Computed values

CrAuTe<sub>2</sub> (P-3m1, #164) / LDA (VWN) / computed band gap: 0.00 eV